CuSO4 (space group P-1) | r²SCAN | effective mass of holes in a direction inclined at 11° to [011]: 1.8 m₀ | effective mass of holes in a direction inclined at 20° to [1−10]: 3.2 m₀ | effective mass of holes in a direction inclined at 13° to [11−1]: 4.3 m₀
trigonal Y₂Tl₂Te₃Se (space group P3m1, No. 156) | r²SCAN+rVV10 | ab-plane hole mass: 0.34 m₀ | hole effective mass along the c axis: 0.18 m₀
tetragonal InCuSr₂O₃S (space group P4/nmm, No. 129) | r²SCAN | ab-plane hole mass: 0.91 m₀
KBeVSe3 (space group Cmcm) | r²SCAN | effective mass of holes in the a direction: 0.45 m₀ | hole effective mass along the c axis: 2.4 m₀ | hole effective mass along the b axis: 7.7 m₀
orthorhombic Zn₃HgS₄ (space group Pmn2₁, No. 31) | r²SCAN | effective mass of holes in the a direction: 0.64 m₀ | hole effective mass along the b axis: 1.1 m₀ | hole effective mass along the c axis: 1.6 m₀
trigonal Al₁₂CaSi₄O₂₇ (space group P-3, No. 147) | r²SCAN | ab-plane hole mass: 7.7 m₀ | hole effective mass along the c axis: 10 m₀
Ba2IrO4 (space group P4/mmm) | r²SCAN | ab-plane hole mass: 9.8 m₀ | hole effective mass along the c axis: 26 m₀
tetragonal C₃H₂O₄ (space group P4₁2₁2, No. 92) | r²SCAN+rVV10 | ab-plane hole mass: 36 m₀ | hole effective mass along the c axis: 7.7 m₀